Cs2AuSn in P-42m by HSE06 → theoretical direct band gap 1.20 eV